According to r2SCAN, KHg2 in Imma, No. 74 has a bare conduction-electron plasma energy Ep of 4.23 eV, a lowest principal unscreened plasma frequency of 3.85 eV, a lowest plasmon energy of 2.11 eV, a transparency bandwidth above the plasmon resonance of 0.31 eV, a solar absorptivity of the opaque material of 50 % and a visible transmittance T_vis at a film thickness of 10 nm of 57 %.

According to r2SCAN, RbFeNbSe3 in P21/m, No. 11 has a mean atomic volume of 25 Å³/atom.

At the r2SCAN level, TiMn3Rh4 in P4/mmm, No. 123 shows a mean Bader effective charge QB of Ti of 1.53 e, a mean Bader effective charge QB of Mn of 0.79 e and a mean Bader effective charge QB of Rh of -0.98 e.

According to r2SCAN, Y2Si3O3N4 in P-421m, No. 113 has a mean atomic volume of 12 Å³/atom.

According to r2SCAN, Ca2Au2Zn in Immm, No. 71 has a mean atomic volume of 23 Å³/atom.

At the r2SCAN level, Sr2InGa in P4/mmm shows a n(In 5s) per atom summed over filled states of 1.6, a DOS-weighted average of E − EF over occupied In 5s states of -5.24 eV, a n(In 5p) per atom summed over filled states of 2.7, a DOS-weighted average of E − EF over occupied In 5p states of -1.31 eV, a n(Ga 4s) per atom summed over filled states of 1.7 and a DOS-weighted average of E − EF over occupied Ga 4s states of -5.68 eV.

At the r2SCAN level, V3Ru4Cu in R-3m shows a net magnetic moment μ of 0.0 μB/atom.

At the r2SCAN level, La2CoGe2 in C2/m shows a bulk modulus of 67 GPa.

According to r2SCAN, CrRh4Ir in Cmmm, No. 65 has a magnitude of ms(Cr) with SOC of 2.45 μ_B, a magnitude of ms(Rh) with SOC of 0.31 μ_B, a magnitude of ms(Ir) with SOC of 0.27 μ_B and a total spin magnetic moment with spin-orbit coupling of 1.05 μB per formula unit.

According to r2SCAN+rVV10, CsAu3Te2 in P-3m1 has an ab-plane effective electron mass of 0.32 m_0 and a me* along c of 0.22 m_0.

According to r2SCAN, Sr3TaN3 in P63/m, No. 176 has a bulk modulus of 63 GPa.

According to r2SCAN, YMnSe3 in Pnma, No. 62 has a mean atomic volume of 22 Å³/atom.

At the r2SCAN+U level, NbVO4 in P21/c shows a band gap pressure coefficient of -10.6 meV/GPa, a calculated V(dE_g/dV) of 2.33 eV, a calculated V(∂Eg^dir/∂V) of 2.34 eV, a d ln M/d ln V of 0.35 and a bulk modulus −V(∂P/∂V) of 219 GPa.

At the r2SCAN level, RbMnScS3 in Cmcm, No. 63 shows a mean atomic volume of 24 Å³/atom.

According to r2SCAN, Fe3NiIr2 in Cmmm, No. 65 has a magnitude of ms(Fe) with SOC of 3.14 μ_B.

According to HSE06, MnIn3Cl5 in I4/mcm, No. 140 has a size of the largest magnetic moment inside any manganese atomic sphere of 4.33 μ_B.